Simulation summary

compound  symmetry  system  method  remark  result
Mg12S10TeSe  C2  -  HSE06  -  calculated band gap 3.58 eV
Ba2SrIrO6  C2/m  -  PBEsol  doubtful: two programs disagree under PBEsol  energy of mixing from Ba3IrO6 and Sr3IrO6 in the C2/m structure -56.90 meV/atom
(100) YRhAu$_{2}$ surface  I$\bar{4}$m2, No. 119  8.3 Å film  r2SCAN  -  electron affinity 3.72 eV
Au$_{4}$Cu$_{5}$Zn  -  thin film exposing the (100) face, about 13 Å thick (on the ordered crystal's own axes), with Hg for the outermost Au  r2SCAN  doubtful  density of states within about 0.2 eV of the Fermi level 0.252 states/eV per atom
Zr$_{4}$Bi$_{3}$  I$\bar{4}$3d, No. 220  -  r2SCAN  -  lattice constant a 8.825 Å
Pd4Au3  Immm  (001) surface, 9.9 Å film  r2SCAN  -  mean distance to the nearest neighbour 2.756 Å; distance between the film's outermost nuclei 8.333 Å; shortest distance between two atoms 2.743 Å
(001) Sc$_{3}$SeS$_{2}$ surface  Immm, No. 71  5.6 Å film  HSE06  -  calculated band gap 0.00 eV
Al4CN2O  I-42m  neutral C vacancy, 40-atom cell  PBEsol  -  net spin moment of the cell 2 μB; largest spin moment on one atom 0.067 μB